Simulation summary

According to DFT (r2SCAN), the In(Sb) defect in SbTe5 (P2/m) (1 in 4) has a mean density of states in a window of roughly ±0.4 eV centred on EF of 0.404 states/eV per atom. According to DD-RSH-CAM, the N(O) defect (site 4 of 5) in ordered Mg0.2Zn0.8O (R3m) (6.67% N) has a calculated HOMO-LUMO gap of 2.859 eV. According to AM05, a neutral Sb vacancy in Ca2Pd3Sb2 (C2/m) (28-atom cell) has a mean density of states in a window of roughly ±0.4 eV centred on EF of 0.402 states/eV per atom. According to hybrid DFT (HSE06), the Cl(I) defect (site 2 of 2) in LaEuI4 (C2/c) (1 in 16) (remark: doubtful: it includes the strain energy of another functional's geometry) has a substitutional energy of -0.8 eV. At the DFT (PBEsol) level, the O(i) (q = 0) defect in Sn2Pd6Sc (P-62m) (27-atom cell, from the pure elements) shows an energy of formation of -1.3 eV. At the r2SCAN+D4 level, Sr2Ca (I4/mmm) (remark: doubtful) shows a ⟨vF⟩ of 3.421 10⁵ m/s. At the AM05 level, Ru8Al15Sb (C2) shows a maximum spin magnetic moment on a single atom of 0.000 μ_B. According to vdW-DF2, Bi2SnAu (P4/nmm) has a mean density of states in a window of roughly ±0.4 eV centred on EF of 0.555 states/eV per atom. According to TASK, a sheet of VPO5 (P4/nmm) (1 layer) has an average electron effective mass of 2.45 m_e. According to r2SCAN+SOC, the V(N) (q = 0) defect in PtSr2NSb (P4/mmm) (30-atom cell, from the pure elements) (remark: doubtful: it includes the strain energy of another functional's geometry) has an energy of formation of 2.2 eV. According to hybrid DFT (HSE06), the Nb(Ga) (q = 0) defect in GaZn2Nb (P4/mmm) (32-atom cell) has a mean density of states in a window of roughly ±0.4 eV centred on EF of 0.225 states/eV per atom. According to r2SCAN+D3(BJ), the (001) surface of Sc6Ag5Sn (Immm) (7.2 Å film) has a surface energy σ of 1.5 J/m^2.